{"compound": "N2SeS2O2", "space_group": "C2/c", "system": "external pressure of 2 GPa", "method": "HSE06+D3(BJ)", "theoretical electronic band gap [eV]": 2.21}